Computed values

compound  system  theory  remark  result
bare (100)-oriented silicon surface with asymmetric dimers in a primitive (2×2) pattern  N atom (bonded to 3 C, and to Si of the surface) of intact adsorbed NMe3, surface coverage 0.85 nm⁻²  r2SCAN ΔSCF on r2SCAN+rVV10 geometries  -  E_B(N 1s) (adsorbate-free surface E_vac = 0, calibrated to one experimental line) 406.35 eV
amorphous SiO2 with 4.1 OH per nm²  N atom (in C8H25MoN4; bonded to H, 2 C and Mo) of reacted Mo(NMe2)4 (turned into C8H25MoN4 (with H from the slab, on O)), coverage 0.69 per nm²  HSE06 ΔSCF on r2SCAN+rVV10 geometries  its lab check passed, but had no case like this; one small patch, and a learned potential made the glass; the surface is metastable, as it has a lower form; other products may be lower  E_B(N 1s) (adsorbate-free surface E_vac = 0, calibrated to one experimental line) 404.99 eV
TiN(001)/monoclinic HfO2(010)/TiN(001) capacitor  N atom (bonded to 4 Ti at 1.95 to 2.12 Å; 2.2 Å from the defect's centre; in the electrode's outer plane) at a Ti vacancy (in the electrode's outer plane) in a stack  LAK ΔSCF on r2SCAN geometries  atoms' shifts narrowly missed their lab check; one small model of the interface; the stack has a lower, rebuilt form  Fermi-level-referenced N 1s binding energy (calibrated with one measured line) 395.93 eV; N 1s CLS vs. the average BE in the defect-free electrode interior -1.04 eV
a-HfO2/a-SiO2 between TiN(001) electrodes with 1.7 extra O atoms per nm²  N atom (bonded to 5 Ti at 2.11 to 2.17 Å and 1 Hf at 2.19 Å; in the electrode's outer plane against the amorphous HfO2) in a stack  PBEsol ΔSCF on r2SCAN geometries  atoms' shifts narrowly missed their lab check; one small model of the interface  Fermi-level-referenced N 1s binding energy (calibrated with one measured line) 397.43 eV; ΔBE (N 1s, vs. electrode-interior mean) 0.03 eV; initial-state contribution to the N 1s core-level shift relative to the mean line inside the electrode -0.07 eV; final-state contribution to the N 1s core-level shift relative to the mean line inside the electrode 0.10 eV
bare TiN(100) surface  N atom (bonded to 2 C and Ta; N-C 1.44 Å, N-Ta 2.06 Å) of intact adsorbed Ta(NMe2)5, surface coverage 0.86 nm⁻²  r2SCAN ΔSCF on r2SCAN+rVV10 geometries  its lab check passed, but had no case like this; the hole is probably overscreened in this small cell; a charge-transfer final state, so the main line may lie higher  N 1s XPS peak position on a Fermi-referenced binding-energy scale calibrated with one measured line 398.37 eV; N 1s CLS relative to the substrate component 1.15 eV; screening component of the substrate-referenced nitrogen 1s binding-energy shift 1.18 eV
amorphous InGaZn4O7 capped with amorphous Al2O3  added N atom (bonded to 3 Al at 1.85 to 1.91 Å and 1 Zn at 2.04 Å; 2.4 Å into the amorphous Al2O3 from the interface) at an O vacancy with 2 N in place of 2 O beside it (charge 0; 1.3 Å into the amorphous Al2O3 from the interface) in a stack  HSE06 ΔSCF  atoms' shifts narrowly missed their lab check; one small model of the interface; includes a wider rearrangement of the stack; atoms move off their sites  E_CL(N 1s) − E_VBM(a-InGaZn4O7) on a binding-energy scale calibrated to one measured line 393.04 eV
aminated m-HfO2(001) surface with bridging NH2 and bridging OH coverages of 3.8 and 3.8 nm⁻², respectively  surface N atom (bonded to H and 2 Hf, and to Si of the adsorbate; level with the adsorbate-free surface's top heavy atom) beside the adsorbed product of the step N-H* + SiMe3(NMe2) → N-SiMe3* + HNMe2, surface coverage 0.95 nm⁻²  HSE06 ΔSCF on r2SCAN+rVV10 geometries  its lab check passed, but had no case like this; the surface is metastable, as it has a lower form; the product may have lower forms  E_B(N 1s) (adsorbate-free surface E_vac = 0, calibrated to one experimental line) 401.37 eV
bare, unpassivated (001) surface of the C54 polymorph of TiSi2  N atom (bonded to 3 H, and to Ti of the surface) of intact adsorbed NH3, surface coverage 0.64 nm⁻²  r2SCAN ΔSCF on r2SCAN+rVV10 geometries  its lab check passed, but had no case like this; the thin slab distorts; the surface is metastable, as it has a lower form  N 1s XPS peak position on a Fermi-referenced binding-energy scale calibrated with one measured line 400.78 eV